[rev-vdW-DF2] the reaction Si3H8* → SiH3SiHSiH3* + H* on Si-terminated CoSi2(111) precovered with 1.3 iPr-amd per nm², 1.49 nm² cell, iPr-amd: N,N'-diisopropylacetamidinate: stretched Si-H bond length in the TS geometry (bond breaking) = 1.65 angstrom, magnitude of the imaginary frequency at the transition state in the rigid-slab approximation = 265 cm⁻¹, net atomic Bader charges summed over the adsorbate in the transition state = -0.21 e, zero-point vibrational energy correction to the forward reaction barrier = -0.09 eV
[rev-vdW-DF2] surface reaction SiH2Cl2_ad → SiHCl2_ad + H_ad on Si-terminated TaSi2(10-12) in the presence of 6.5 coadsorbed I per nm², 1.53 nm² cell (remark: the barrier may be too high, as the path starts above the reactants' lowest state; the layer rearranges into a higher form than its reference, and a lower one may exist; the search may have missed a lower arrangement of the layer): stretched Si-H bond length in the TS geometry (bond breaking) = 1.79 angstrom, magnitude of the imaginary frequency at the transition state in the rigid-slab approximation = 638 cm⁻¹, net atomic Bader charges summed over the adsorbate in the transition state = -0.38 e, zero-point vibrational energy correction to the forward reaction barrier = -0.12 eV